DFT results

An O atom (bonded to 2 Ga and 1 Zn at 1.86 to 2.04 Å) in InGaZnO₄ (amorphous, quench rate = 3 K/ps) (no defects, quench #5) was studied in r2SCAN with semicore states (remark: such values missed their lab check; a learned potential made the glass), where its oxygen-17 quadrupolar coupling C_Q equals -4.56 MHz.